Computed values

MgHg2CdTe4 (I-42m), (001) surface, ending in half a plane of Hg over 2 Te, from the bulk band edges
functional: HSE
valence band maximum below the vacuum level: 5.5 eV